Simulation summary

SrCuV2O7 (Pnma) | DFT (r2SCAN) | J_s 0.080 T